Computed values

With DFT (PBE), we obtain for GeSiO4 (No. 20) a ΔHf of -2.12 eV/atom.